{"compound": "reduced-density amorphous InGaZnO4 (ρ = 5.24 g cm⁻³)", "system": "O atom (bonded to 2 In and 2 Zn; 3.39 Å from the defect) at interstitial H (charge -1; as a hydroxyl; nearest metals Zn at 2.5 Å, In at 2.7 Å, In at 2.9 Å, Zn at 3.0 Å and In at 3.4 Å)", "method": "LAK on r2SCAN geometries", "remark": "such values missed their lab check; a learned potential made the glass; the structure isn't a minimum in HSE06; it may ionize in a larger cell; metals trap two of the electrons, and in HSE06 such forms are almost never as stable as charge +1; the sign means little, as η is near 1", "nuclear quadrupole coupling constant C_Q of ¹⁷O [MHz]": -2.59}